Simulation summary

Task: estimate the DFT-r2SCAN result for CuMgMnPtSe4 [P-4m2].
Answer: mass per unit volume 5.88 g/cm³, energy relative to competing phases 86 meV/atom, cohesive energy per atom 3.77 eV atom⁻¹ and DOS at the Fermi level 0.26 per eV per atom

Q: What does DFT-r2SCAN give for Ni2N (dinickel nitride) [P4/mmm, #123]?
A: The mass per unit volume is 7.79 g/cm³, the energy relative to competing phases is 95 meV/atom, the cohesive energy per atom is 4.61 eV atom⁻¹ and the DOS at the Fermi level is 0.66 per eV per atom.

Q: What does DFT-r2SCAN give for TiGaSn [P2, #3]?
A: The mass per unit volume is 5.89 g/cm³, the energy relative to competing phases is 90 meV/atom, the cohesive energy per atom is 3.88 eV atom⁻¹ and the DOS at the Fermi level is 0.39 per eV per atom.

Task: estimate the DFT-r2SCAN result for CuZrO3 (copper zirconate) [P2_1, #4].
Answer: mass per unit volume 5.99 g/cm³, energy relative to competing phases 53 meV/atom and cohesive energy per atom 6.12 eV atom⁻¹